DFT results

## Ru2TbB2 (space group I4/mmm), uniaxially strained by -0.5% along [110]
r²SCAN results
calculated E_gap: 0.00 eV